Relaxed structures from a DFT study of Al(CH3CH(CH2)CH3)3 adsorbed on Al/Sc-terminated Al3Sc(111) precovered with 3.4 N(CH3)2 per nm²

They can include metastable forms and reference structures, such as a clean host or a free molecule. Learned potentials proposed many of the starting structures, and made any amorphous part.

A slab (Al85C26H69N7Sc28), relaxed in rev-vdW-DF2 with the first 56 atoms held:
215
Lattice="15.3199 0 0 -7.66 13.2674 0 0 0 30" pbc="T T F"
Sc 0 0 6
Al 7.66 0 6
Al 2.736 0.948 6
Al 10.396 0.948 6
Sc 5.471 1.895 6
Al 13.131 1.895 6
Al 0.547 2.843 6
Al 8.207 2.843 6
Al 3.283 3.791 6
Sc 10.943 3.791 6
Al -1.641 4.738 6
Al 6.019 4.738 6
Sc 1.094 5.686 6
Al 8.754 5.686 6
Al -3.83 6.634 6
Al 3.83 6.634 6
Al -1.094 7.581 6
Sc 6.566 7.581 6
Al 1.641 8.529 6
Al 9.301 8.529 6
Sc -3.283 9.477 6
Al 4.377 9.477 6
Al -0.547 10.424 6
Al 7.113 10.424 6
Al -5.471 11.372 6
Sc 2.189 11.372 6
Al -2.736 12.32 6
Al 4.924 12.32 6
Al 6.019 0.316 8.364
Al 13.678 0.316 8.364
Al 1.094 1.264 8.364
Sc 8.754 1.264 8.364
Al 3.83 2.211 8.364
Al 11.49 2.211 8.364
Sc -1.094 3.159 8.364
Al 6.566 3.159 8.364
Al 1.641 4.107 8.364
Al 9.301 4.107 8.364
Sc 4.377 5.054 8.364
Al 12.037 5.054 8.364
Al -0.547 6.002 8.364
Al 7.113 6.002 8.364
Al 2.189 6.95 8.364
Sc 9.848 6.95 8.364
Al -2.736 7.897 8.364
Al 4.924 7.897 8.364
Sc 0 8.845 8.364
Al 7.66 8.845 8.364
Al -4.924 9.793 8.364
Al 2.736 9.793 8.364
Al -2.189 10.74 8.364
Sc 5.471 10.74 8.364
Al 0.547 11.688 8.364
Al 8.207 11.688 8.364
Sc -4.377 12.636 8.364
Al 3.283 12.636 8.364
Sc -1.101 11.988 10.633
Al -0.509 1.564 10.714
Sc 2.223 2.501 10.711
Al 4.927 3.44 10.746
Al 12.561 3.472 10.699
Al 2.748 5.391 10.728
Al 5.442 6.312 10.734
Al 0.581 7.276 10.712
Sc 3.284 8.238 10.746
Al 6.016 9.15 10.742
Al -1.663 9.177 10.713
Al -3.821 11.029 10.743
Al 6.551 11.985 10.741
Al -6.039 12.919 10.697
Sc 12.053 0.621 10.843
Al 9.851 2.489 10.796
Al -0.015 4.371 10.813
Sc 7.656 4.371 10.755
Al 10.416 5.299 10.774
Sc -2.137 6.292 10.756
Al 8.227 7.216 10.771
Al -4.372 8.154 10.784
Sc 8.786 10.03 10.822
Al 3.835 11.049 10.814
Al 1.646 12.91 10.809
Al 4.355 0.598 10.875
Al 7.124 1.556 10.886
Al 1.045 10.069 10.881
Al -1.016 7.796 12.928
Al 7.003 10.449 12.941
Al 13.269 2.113 12.956
Al 0.603 2.746 13.022
Al 3.284 3.965 12.97
Al 5.882 4.839 12.961
Al 8.814 5.674 13.036
Al 11.468 6.56 13.01
Al -5.411 11.532 12.995
Al -2.711 12.237 13.041
Sc 15.251 0.001 13.143
Sc 1.053 5.746 13.138
Al -0.03 13.18 13.062
Al 10.255 0.946 13.164
Al 3.819 6.659 13.228
Sc 6.58 7.606 13.176
Sc -3.364 9.433 13.213
Al 4.394 9.521 13.232
Al -1.579 4.729 13.335
Al 1.63 8.559 13.308
Al -0.594 10.461 13.323
Al 2.67 0.919 13.383
Al 8.138 2.838 13.416
Sc 10.958 3.766 13.431
Sc 2.194 11.354 13.37
Sc 5.397 1.902 13.46
Al 4.958 12.257 13.506
Al 9.278 8.351 13.865
N -0.449 5.322 14.846
N 6.074 13.198 14.886
N 3.701 1.413 15.025
N 6.967 2.533 15.021
H 7.952 12.142 15.025
H -1.61 7.101 15.094
N 7.732 8.078 15.092
N -4.597 8.936 15.099
H 12.206 1.385 15.243
H 0.417 3.434 15.343
H 2.888 3.377 15.288
H 6.048 4.456 15.304
H 7.991 0.697 15.426
H 7.516 10.161 15.38
H -5.287 10.939 15.405
H 3.006 11.94 15.39
N 11.069 3.907 15.507
H 8.132 6.021 15.47
H 11.169 6.87 15.492
H -3.21 12.724 15.456
C -0.883 6.478 15.645
C 13.117 0.979 15.711
H 8.974 3.955 15.692
C 7.201 12.683 15.661
C 0.268 4.435 15.777
C 3.925 0.287 15.949
H 13.828 1.811 15.868
C 3.053 2.445 15.852
C 6.433 3.601 15.886
H -2.18 3.907 15.87
H -0.032 7.122 15.915
H 3.289 7.273 15.935
C 7.312 9.223 15.911
H 1.298 12.005 15.9
C 7.433 1.486 15.952
H 1.26 4.847 16.046
C 7.672 6.89 15.961
C -4.206 7.839 16.016
Al 1.83 9.461 15.999
C -4.779 10.128 15.953
H 6.23 9.197 16.136
C 2.247 11.464 16.07
H 0.073 0.243 16.167
H 2.072 2.097 16.237
H 6.627 6.63 16.211
C 9.873 4.017 16.316
H 4.259 8.681 16.282
H -3.807 10.522 16.297
H -0.739 11.701 16.261
C 12.193 3.971 16.413
H -1.6 9.437 16.37
H 6.907 11.946 16.43
H -4.693 13.165 16.354
H 6.585 1.012 16.478
H 5.599 3.217 16.499
H -3.224 8.036 16.475
H 7.195 3.987 16.589
H -1.383 6.152 16.577
C 3.311 8.186 16.565
H 12.835 0.587 16.703
H 8.104 1.916 16.716
H 3.676 2.695 16.73
H -0.292 4.312 16.725
H 4.535 0.615 16.811
H 10.38 7.737 16.84
H 4.827 11.788 16.835
H 9.841 4.979 16.875
H 8.204 7.064 16.918
H 7.856 9.247 16.876
H -5.381 9.892 16.852
H 10.601 0.689 17.017
H 12.185 4.918 16.998
H 9.823 3.209 17.078
H 12.16 3.152 17.165
C -1.108 11.332 17.231
C 0.324 9.233 17.329
C -1.098 9.804 17.291
H -2.125 11.73 17.375
C 2.755 11.826 17.493
H 0.255 8.157 17.558
H 2.976 5.638 17.708
H 4.332 10.327 17.698
C 4.22 11.418 17.675
C 10.187 0.042 17.807
H 9.111 0.257 17.878
H 1.493 6.595 17.932
H 5.249 6.67 17.958
C 3.36 7.745 18.049
H -0.472 11.755 18.028
H 0.814 9.653 18.237
H 2.161 11.257 18.233
C 2.531 6.477 18.273
H 5.43 8.381 18.413
C 4.792 7.492 18.536
C -1.905 9.329 18.507
H -2.943 9.701 18.492
H -1.936 8.229 18.563
H 4.636 11.823 18.612
H 2.933 8.54 18.693
H 10.651 0.327 18.766
H 2.507 6.191 19.337
H -1.432 9.691 19.436
H 4.811 7.205 19.601

A slab (Al85C26H69N7Sc28), relaxed in rev-vdW-DF2 with the first 56 atoms held:
215
Lattice="15.3199 0 0 -7.66 13.2674 0 0 0 30" pbc="T T F"
Sc 0 0 6
Al 7.66 0 6
Al 2.736 0.948 6
Al 10.396 0.948 6
Sc 5.471 1.895 6
Al 13.131 1.895 6
Al 0.547 2.843 6
Al 8.207 2.843 6
Al 3.283 3.791 6
Sc 10.943 3.791 6
Al -1.641 4.738 6
Al 6.019 4.738 6
Sc 1.094 5.686 6
Al 8.754 5.686 6
Al -3.83 6.634 6
Al 3.83 6.634 6
Al -1.094 7.581 6
Sc 6.566 7.581 6
Al 1.641 8.529 6
Al 9.301 8.529 6
Sc -3.283 9.477 6
Al 4.377 9.477 6
Al -0.547 10.424 6
Al 7.113 10.424 6
Al -5.471 11.372 6
Sc 2.189 11.372 6
Al -2.736 12.32 6
Al 4.924 12.32 6
Al 6.019 0.316 8.364
Al 13.678 0.316 8.364
Al 1.094 1.264 8.364
Sc 8.754 1.264 8.364
Al 3.83 2.211 8.364
Al 11.49 2.211 8.364
Sc -1.094 3.159 8.364
Al 6.566 3.159 8.364
Al 1.641 4.107 8.364
Al 9.301 4.107 8.364
Sc 4.377 5.054 8.364
Al 12.037 5.054 8.364
Al -0.547 6.002 8.364
Al 7.113 6.002 8.364
Al 2.189 6.95 8.364
Sc 9.848 6.95 8.364
Al -2.736 7.897 8.364
Al 4.924 7.897 8.364
Sc 0 8.845 8.364
Al 7.66 8.845 8.364
Al -4.924 9.793 8.364
Al 2.736 9.793 8.364
Al -2.189 10.74 8.364
Sc 5.471 10.74 8.364
Al 0.547 11.688 8.364
Al 8.207 11.688 8.364
Sc -4.377 12.636 8.364
Al 3.283 12.636 8.364
Al -0.517 1.553 10.734
Al 7.077 1.572 10.709
Al 4.954 3.449 10.736
Al 12.55 3.465 10.71
Al 10.425 5.343 10.732
Al 2.702 5.36 10.71
Al 0.577 7.24 10.731
Al 8.171 7.256 10.71
Al 6.047 9.135 10.733
Al -1.676 9.152 10.708
Al -3.8 11.031 10.733
Al 3.795 11.047 10.708
Al -6.053 12.943 10.709
Al 1.672 12.928 10.733
Al 4.335 0.572 10.817
Sc 12.078 0.609 10.766
Sc 2.23 2.504 10.766
Al 9.807 2.467 10.816
Al -0.042 4.361 10.813
Sc 7.7 4.399 10.765
Sc -2.148 6.295 10.763
Al 5.429 6.257 10.817
Al -4.42 8.153 10.814
Sc 3.323 8.19 10.766
Al 1.052 10.049 10.815
Sc 8.794 10.088 10.763
Al 6.524 11.944 10.816
Sc -1.053 11.983 10.767
Al 7.653 0.224 12.995
Al 13.121 2.11 12.997
Al 3.272 4.006 12.999
Al 8.741 5.901 12.995
Al 11.456 6.512 13.046
Al -1.104 7.796 12.992
Al 4.365 9.694 12.995
Al -5.481 11.589 12.993
Al 10.363 0.833 13.057
Al 0.513 2.723 13.054
Al 5.983 4.621 13.058
Al 1.604 8.409 13.051
Al 7.074 10.307 13.052
Al -2.769 12.2 13.054
Sc 5.303 1.875 13.219
Sc 10.773 3.77 13.217
Sc 0.926 5.666 13.206
Sc 6.392 7.562 13.217
Sc -3.452 9.454 13.211
Sc 2.021 11.357 13.21
Sc 7.491 13.247 13.215
Al 2.577 0.935 13.497
Al 8.046 2.84 13.505
Al -1.802 4.725 13.487
Al 3.667 6.623 13.495
Al 9.134 8.523 13.468
Al -0.702 10.408 13.481
Al 4.766 12.309 13.493
N 3.823 1.429 14.984
N 9.299 3.337 14.987
N -0.556 5.231 14.966
N 4.911 7.126 14.981
N -4.943 9.006 14.954
N 0.543 10.923 14.965
N 6.011 12.81 14.978
H -1.449 7.169 15.244
H -0.357 12.857 15.245
H 12.804 1.491 15.259
H 2.964 3.381 15.266
H 8.464 5.3 15.272
H 4.053 9.079 15.258
H -5.778 10.966 15.254
H 9.977 1.345 15.411
H 0.132 3.244 15.395
H 5.602 5.139 15.411
H 11.014 6.996 15.364
H 1.307 8.961 15.39
H 6.71 10.825 15.403
H -3.148 12.707 15.407
C 13.216 0.65 15.842
C 3.37 2.537 15.849
C -1.002 6.344 15.825
C 4.453 8.234 15.843
C -5.379 10.114 15.829
C 0.049 12.014 15.829
C 4.199 0.357 15.929
C 9.672 2.265 15.933
C -0.159 4.17 15.914
C 8.86 4.45 15.853
C 5.284 6.056 15.93
C 10.729 7.92 15.89
C 0.942 9.861 15.909
C 6.392 11.741 15.924
H 14.054 1.045 16.448
H -0.151 6.763 16.396
H -4.535 10.489 16.438
H 12.421 0.312 16.537
H 2.569 2.202 16.54
H 4.207 2.926 16.459
H 8.057 4.124 16.545
H 0.701 4.499 16.528
H 9.703 4.827 16.463
H -1.771 6.001 16.548
H 3.647 7.899 16.528
H -3.743 8.223 16.53
H 5.286 8.622 16.459
H 0.089 9.553 16.547
H 9.14 9.782 16.521
H -0.762 11.659 16.497
H 0.865 12.412 16.463
H 3.349 0.091 16.592
H 5.038 0.685 16.572
H 8.823 2.007 16.599
H 10.515 2.59 16.571
H -0.991 3.919 16.605
H 4.43 5.79 16.588
H 6.118 6.388 16.577
H 9.874 7.674 16.553
H 1.749 10.219 16.577
H 5.544 11.473 16.587
H 7.23 12.074 16.566
H -1.802 9.423 17.721
H -3.561 6.354 18.104
H 0.731 7.836 18.305
H -3.402 9.441 18.433
H 2.358 7.257 18.726
C -2.329 9.469 18.7
H 0.06 10.905 18.725
H -2.356 11.63 18.7
H -0.164 5.435 18.781
H 9.651 7.551 18.92
C 1.433 7.684 19.146
H 1.475 4.918 19.23
H -2.665 5.288 19.189
C -3.228 6.24 19.152
C -2.026 10.817 19.379
C 0.552 5.377 19.619
Al -1.972 7.726 19.591
H 1.67 8.677 19.556
C -0.534 11.03 19.642
H 10.25 5.244 19.717
C 9.946 7.347 19.961
H -0.344 12.042 20.033
C 10.847 6.114 20.057
C 0.824 6.763 20.206
H 10.463 8.247 20.34
H 0.123 4.698 20.372
H -0.157 10.31 20.385
H -3.907 10.841 20.494
H 9.029 7.221 20.556
C -2.828 10.959 20.675
C -0.451 7.373 20.829
H 1.581 6.638 21.006
H -2.667 11.94 21.147
H -0.183 8.307 21.355
H -2.522 10.188 21.407
C 11.242 5.854 21.513
H 11.9 4.976 21.601
H -0.824 6.685 21.612
H -3.534 6.719 21.935
H 10.358 5.684 22.147

A slab (Al85C26H69N7Sc28), relaxed in rev-vdW-DF2 with the first 56 atoms held:
215
Lattice="15.3199 0 0 -7.66 13.2674 0 0 0 30" pbc="T T F"
Sc 0 0 6
Al 7.66 0 6
Al 2.736 0.948 6
Al 10.396 0.948 6
Sc 5.471 1.895 6
Al 13.131 1.895 6
Al 0.547 2.843 6
Al 8.207 2.843 6
Al 3.283 3.791 6
Sc 10.943 3.791 6
Al -1.641 4.738 6
Al 6.019 4.738 6
Sc 1.094 5.686 6
Al 8.754 5.686 6
Al -3.83 6.634 6
Al 3.83 6.634 6
Al -1.094 7.581 6
Sc 6.566 7.581 6
Al 1.641 8.529 6
Al 9.301 8.529 6
Sc -3.283 9.477 6
Al 4.377 9.477 6
Al -0.547 10.424 6
Al 7.113 10.424 6
Al -5.471 11.372 6
Sc 2.189 11.372 6
Al -2.736 12.32 6
Al 4.924 12.32 6
Al 6.019 0.316 8.364
Al 13.678 0.316 8.364
Al 1.094 1.264 8.364
Sc 8.754 1.264 8.364
Al 3.83 2.211 8.364
Al 11.49 2.211 8.364
Sc -1.094 3.159 8.364
Al 6.566 3.159 8.364
Al 1.641 4.107 8.364
Al 9.301 4.107 8.364
Sc 4.377 5.054 8.364
Al 12.037 5.054 8.364
Al -0.547 6.002 8.364
Al 7.113 6.002 8.364
Al 2.189 6.95 8.364
Sc 9.848 6.95 8.364
Al -2.736 7.897 8.364
Al 4.924 7.897 8.364
Sc 0 8.845 8.364
Al 7.66 8.845 8.364
Al -4.924 9.793 8.364
Al 2.736 9.793 8.364
Al -2.189 10.74 8.364
Sc 5.471 10.74 8.364
Al 0.547 11.688 8.364
Al 8.207 11.688 8.364
Sc -4.377 12.636 8.364
Al 3.283 12.636 8.364
Al -0.512 1.567 10.71
Sc 2.224 2.504 10.712
Al 12.561 3.471 10.679
Al 10.434 5.338 10.717
Sc -2.129 6.297 10.731
Al 8.179 7.234 10.7
Al 6.016 9.135 10.738
Al -1.653 9.171 10.732
Al -3.823 11.041 10.748
Sc -1.095 11.991 10.653
Al 6.553 11.983 10.731
Al -6.045 12.921 10.7
Sc 12.064 0.611 10.779
Al 9.84 2.475 10.771
Al 4.943 3.443 10.793
Al -0.017 4.38 10.829
Al 2.738 5.392 10.765
Al 5.436 6.286 10.766
Al 0.578 7.263 10.76
Al -4.379 8.148 10.796
Sc 3.285 8.229 10.751
Sc 8.783 10.036 10.819
Al 1.042 10.053 10.848
Al 3.845 11.034 10.786
Al 1.646 12.909 10.768
Al 4.359 0.602 10.886
Al 7.098 1.553 10.862
Sc 7.688 4.365 10.867
Al 13.202 2.102 12.946
Al 8.884 5.882 12.942
Al 6.974 10.457 12.934
Al 0.57 2.753 13.012
Al 3.242 3.954 13.01
Al 11.546 6.532 13.03
Al -1.048 7.786 12.987
Al -5.442 11.539 12.997
Sc 15.199 0.017 13.14
Al 10.315 0.87 13.064
Al 5.855 4.808 13.052
Al -2.726 12.255 13.062
Al -0.003 13.244 13.106
Sc 10.884 3.746 13.169
Al 3.777 6.644 13.233
Sc 6.568 7.614 13.188
Sc -3.367 9.456 13.197
Al 4.359 9.523 13.234
Sc 2.173 11.343 13.182
Sc 0.97 5.71 13.27
Al -0.59 10.48 13.286
Al 2.627 0.93 13.38
Al -1.718 4.71 13.387
Al 1.614 8.547 13.398
Al 4.896 12.243 13.457
Sc 5.376 1.909 13.56
Al 8.212 2.901 13.922
Al 9.236 8.434 13.876
N 6.009 13.232 14.834
N -0.566 5.167 14.953
H 12.068 1.312 15.089
N 3.596 1.395 15.062
N 9.751 3.451 15.132
N 7.667 8.255 15.084
N -4.612 8.98 15.084
H 7.913 12.251 15.092
N 6.824 2.439 15.254
H 0.069 3.154 15.34
H 2.745 3.351 15.316
H 9.497 5.562 15.315
H 7.431 6.148 15.282
H -1.398 7.12 15.28
H 7.797 10.321 15.443
H -5.261 10.994 15.409
H 11.283 6.958 15.453
H -3.373 12.688 15.506
H 7.751 0.541 15.626
H 6.073 4.416 15.573
C 12.877 0.861 15.677
H 10.012 1.395 15.677
C 7.086 12.724 15.682
C -1.166 6.193 15.827
H 4.179 7.628 15.764
C 2.914 2.417 15.876
C -0.287 4.048 15.875
C 9.75 4.689 15.929
C 7.364 7.066 15.891
C 7.389 9.424 15.92
C -4.75 10.175 15.94
C 3.716 0.238 15.97
C -4.178 7.904 15.995
H 2.186 12.133 15.961
C 7.069 1.257 16.11
H 13.498 1.678 16.087
C 10.07 2.404 16.114
C 6.337 3.51 16.144
Al 2.268 9.456 16.118
H 6.305 9.579 16.073
H 3.851 11.566 16.12
H 1.928 2.054 16.23
H -1.216 9.288 16.221
H -0.125 0.28 16.267
H 6.138 0.718 16.338
H -2.104 5.821 16.289
H 6.341 7.13 16.299
H -3.758 10.549 16.252
H -0.148 11.521 16.256
H -4.943 13.114 16.255
H -1.202 3.762 16.434
H 10.755 4.867 16.36
H 3.388 5.391 16.43
H 6.744 11.945 16.386
H 12.417 0.311 16.516
H 11.086 2.552 16.525
H 1.834 6.244 16.48
H -3.221 8.161 16.477
C 2.822 11.383 16.481
H 0.48 4.337 16.613
H -0.474 6.453 16.644
C 3.752 8.164 16.636
H 5.431 3.193 16.687
H 8.062 6.952 16.745
H 3.509 2.668 16.773
H 9.037 4.633 16.775
H 10.396 7.737 16.801
H 4.224 0.532 16.907
H 7.094 3.782 16.905
H 7.863 9.324 16.917
H -5.323 9.948 16.86
H 9.377 2.446 16.973
H 4.571 8.815 16.996
H 7.518 1.555 17.075
C 2.691 5.927 17.098
C -0.717 11.157 17.126
H -1.737 11.571 17.059
C 0.657 9.01 17.248
C -0.744 9.628 17.168
H 0.559 7.912 17.258
C 3.398 7.129 17.724
H 9.197 0.184 17.902
H 2.333 5.218 17.862
H 5.31 6.08 17.871
H 10.942 0.516 18.025
H -0.252 11.567 18.038
C 2.768 11.656 18.015
C -1.615 9.161 18.344
H 1.06 9.24 18.261
H -2.634 9.581 18.306
H 4.928 11.746 18.305
H -1.697 8.063 18.375
C 2.475 13.117 18.367
C 4.618 6.643 18.52
H 2.705 7.589 18.454
H 1.943 11.07 18.456
H 4.242 10.127 18.57
C 4.056 11.201 18.709
H 5.176 7.487 18.956
H 4.318 5.973 19.343
H -1.158 9.483 19.295
H 2.378 13.248 19.459
H 4.011 11.398 19.792
